Calculations on an interstitial H atom (H_i) in cubic Cu2 O1 in Pn-3m (ground-state structure at each charge state q) with HSEsol (remark: not checked against measurements) yield a lowest eigenvalue of the elastic dipole tensor in charge state +1, with the Fermi level at the VBM (positive for lattice expansion) of 4.1 eV, an intermediate principal value of the elastic dipole tensor (positive = expansive) for charge state +1, Fermi level at the VBM of 5.1 eV and a P_max(q = +1, EF = E_VBM), largest eigenvalue of the elastic dipole tensor (positive = expansion) of 5.7 eV.

Calculations on an Y-on-Al substitution next to an Al vacancy defect (YAl–VAl) in w-AlN (ground-state structure at each charge state q) with DD-r2SCAN (remark: not checked against measurements) yield a lowest eigenvalue of the elastic dipole tensor in charge state -2, with the Fermi level at the VBM (positive for lattice expansion) of -2.8 eV, an intermediate principal value of the elastic dipole tensor (positive = expansive) for charge state -2, Fermi level at the VBM of 31.2 eV and a P_max(q = -2, EF = E_VBM), largest eigenvalue of the elastic dipole tensor (positive = expansion) of 32.5 eV.